Calculated properties

TiTaTe (space group P4/nmm) / r2SCAN+rVV10 / calculated E_gap: 0.00 eV
K2LiPS4 (space group P-42m) / HSE06 / calculated E_gap: 3.89 eV
Li2Ag2SnTe4 (space group Ccce) / r2SCAN / calculated E_gap: 0.96 eV
Mn₂SnSe₄ (space group C2/m) / HSE06 / calculated E_gap: 0.55 eV
ordered Ni₂Al₂Ge₀.₅Si₀.₅ (space group P3m1) / r2SCAN / calculated E_gap: 0.00 eV
K₄ZnAs₂ (space group R3̄m) / r2SCAN / calculated E_gap: 1.13 eV
Na₃AlAs₂ (space group Ibam) / r2SCANh / calculated E_gap: 1.92 eV
Ag₂In₂GeS₆ (space group Cc) / G0W0 with spin-orbit coupling / calculated E_gap: 2.19 eV; vs experimental value: optical gap 2.0 eV (single crystal, 200 K)